{"compound": "reconstructed clean m-HfO₂(001) surface, subsequently with O exchanged for 2 Br (2.8 per nm²)", "system": "recoil ejection of HfBr2 from the surface, kick along the outward normal to the group HfBr2 as a whole with ligands that it shared with its neighbours, which has 3 Hf-O and 2 Br-Hf bonds to the surface and whose Hf lies 2.47 Å below the highest atom, 1.06 nm² cell at 0 K", "method": "r2SCAN molecular dynamics", "remark": "not checked against measurements", "estimated kinetic energy of outward center-of-mass motion of escaped HfBr₂O for a recoil of 12.62 eV [eV]": 1.40, "estimated kinetic energy of outward center-of-mass motion of escaped HfBr₂O for a recoil of 21.03 eV [eV]": 10.07}
{"compound": "clean Al(111) surface", "system": "Zn atom (bonded to 7 Al of the surface) of the adsorbed product of the step ZnEt* → Zn* + Et* (earlier: ZnEt2 dissociates at its bond to Et), coverage 0.91 per nm²", "method": "RPBE ΔSCF on r2SCAN+rVV10 geometries", "remark": "not checked against measurements; the product may have lower forms", "work-function-corrected Zn 2p3/2 core-level shift relative to Zn bonded to 2 C in gaseous ZnEt2 (adsorbate-free surface Φ added) [eV]": -2.73}
{"compound": "Pt migration along the coincidence-lattice interface of Cu(111) with Si-terminated 3C-SiC(111)", "system": "matched at 13:9 surface cells, rotated by 13.9°, SiC strained by -1.4% and -1.4%", "method": "RPBE", "remark": "the same calculation in r2SCAN missed its lab check; an idealized interface", "substitutional Pt energy relative to the most stable Pt site there [eV]": 0.00, "E(Pt_Cu + V_Cu pair) − E(most stable Pt state there) [eV]": 0.91}
{"compound": "Sn_5 cluster on the clean TaC(100) surface", "system": "unreacted with the surface", "method": "DFT (PBEsol)", "remark": "the same calculation in r2SCAN+rVV10 missed its lab check; a larger cell may hold a lower, longer shape", "E(heaped or upright) − E(flat-lying) [eV]": 0.75}
{"compound": "Sn-O bond-breaking reaction in wet etching of Sn silicate by aqueous HF (cluster model SnF₃-OSi(OH)₃)", "system": "3 further explicit waters, etchant at 1 mol/L, a path on which the metal first binds the new group", "method": "LC-ωPBE-D3(BJ)/SMD//B3LYP-D4", "remark": "this method missed its lab check; the metal has fewer neighbors than in many solids, so may react far more easily than its film; the metal may hold too few waters; ωB97M-V's barriers on metals are below measured ones; forms with a further bridge, which can be much lower, were left out", "Gibbs free energy barrier at 25 °C (largest rise from the reactants or any preceding minimum) [kJ/mol]": 59.1, "log10 k (Eyring, per bond, k in s⁻¹, 25 °C, 1 M etchant)": 2.4}
{"compound": "Ni₂Al₃", "space_group": "P3̄m1", "system": "vacancy-mediated migration of palladium, on Al's site, paired with a vacancy of Al", "method": "DFT (r2SCAN)", "remark": "not checked against measurements; activation energies built on it missed their lab check", "in-plane migration barrier, (001) plane [eV]": 1.19, "upper limit on the migration energy for diffusion in all three dimensions [eV]": 1.88, "energy of the highest solute–vacancy exchange transition state above the lowest-energy solute–vacancy pair [eV]": 1.19}
{"compound": "an adatom of F on free-standing monolayer WS2 (2H) under 4% biaxial tension", "method": "hybrid DFT (HSE06)", "remark": "such values missed their lab check", "(0/+1) charge transition level above the VBM [eV]": 0.56, "(0/+1) charge transition level below the CBM [eV]": 0.82, "(+1/0) transition level referenced to vacuum [eV]": -5.33, "(−1/0) charge transition level above the VBM [eV]": 1.04, "(−1/0) charge transition level below the CBM [eV]": 0.34, "(0/-1) transition level referenced to vacuum [eV]": -4.85}
{"compound": "cubic Sc₂O₃", "system": "N_O–N_O complex, charge +3, C1 symmetry", "method": "PBEsol at r2SCAN's lattice", "N–N bond length at the defect [angstrom]": 1.183}
{"compound": "a single Mo adatom at a B step (with a triangular microfacet) of Pd(111)", "method": "DFT (PBEsol)", "remark": "the same calculation in r2SCAN+rVV10 missed its lab check on metal adatoms; the adatom is metastable, as it's lower once it enters or rearranges the surface; the program warned about an electronic state; functionals disagree on its spin", "adsorption energy at the step foot, relative to the free atom (negative = bound) [eV]": -6.085}
{"compound": "elementary step CH₃CH(CH₃)NC(CH₃)NC(CH₃)CH₃* → CH₃CH(CH₃)NC(CH₃)N* + CH₃CCH₃* over Al/Cu-terminated CuAl₂(101) (θ phase)", "method": "rev-vdW-DF2", "remark": "this method missed its lab check", "E_TS − E_IS, with the adsorbed reactant as initial state [eV]": 0.96, "apparent activation barrier, referenced to the gas-phase reactant [eV]": -1.30}
{"compound": "clean Ir(111) surface", "system": "band of the bend of CH bonded to two C and Pt (mixed with the C-C stretch of CH bonded to two C and Pt; the highest in wavenumber of 4 such; one mode per cell) at the reacting site after the step Pt(MeCp)Me3 → Pt(MeCp)Me2* + Me*, 1.0 nm² cell", "method": "r2SCAN+rVV10", "remark": "other bonds also changed, which the equation doesn't show; the product may have lower forms", "portion of the band attributable to the stated motion [%]": 45}
{"compound": "ordered Ga₀.₅Al₀.₅Sb", "space_group": "P4̄m2", "system": "Mn_Al center, an ordered alloy", "method": "hybrid DFT (HSE06)", "remark": "this method missed its lab check", "most positive stable charge [e]": 0.00, "lowest stable defect charge state [e]": -1}
{"compound": "alpha-cristobalite SiO₂ (101) surface carrying 4.9 × 10¹⁴ single silanols/cm²", "system": "band of the O-H stretch of OH bonded to Hf (the highest in wavenumber of 3 such; one mode per cell) at the reacting site before the step Hf-O-H* + InMe3 → Hf-O-InMe2* + CH4 (earlier: HfCl4 binds at O-H and loses Cl as HCl, then H2O replaces the grafted group's Cl with OH, releasing HCl (three times)), 1.6 nm² cell", "method": "r2SCAN+rVV10", "remark": "such values missed their lab check in r2SCAN+rVV10", "harmonic frequency ω [1/cm]": 3928, "fundamental frequency in the Morse oscillator model [1/cm]": 3743, "harmonic frequency with H replaced by D [1/cm]": 2864}
{"compound": "added Hf atom in a-TiB₂", "system": "relaxed from the largest voids, mean over sites", "method": "DFT (r2SCAN)", "remark": "this method missed its lab check; a learned potential made the glass; the glass settled further at some sites; other atoms move most in some hops; single hops understate the barrier to diffusion", "lowest hopping barrier (single jump) [eV]": 2.27, "transition-state solution energy for the easiest hop, relative to bulk hafnium [eV]": 1.93}
{"compound": "amorphous oxide of In and Ga in the atomic ratio 1:5", "system": "O atom (bonded to 1 In and 2 Ga at 1.85 to 2.18 Å), defect-free, quenched sample 6", "method": "DFT (r2SCAN)", "remark": "such values missed their lab check; a learned potential made the glass", "¹⁷O NMR quadrupolar coupling parameter C_Q [MHz]": 5.37, "quadrupolar asymmetry": 0.84}
{"compound": "rutile SnO₂(110), initially clean, with 3.1 adsorbed H per nm²", "system": "reaction H(g) → H(surface), 1.29 nm² cell", "method": "HSE06//r2SCAN+rVV10", "remark": "not checked against measurements; a rebuilt layer, which a real surface needn't reach; electrons probably enter the slab's conduction band, so it's sensitive to the cell and method; sensitive to the slab's thickness", "avg. reaction energy, zero to current coverage [eV]": -3.21}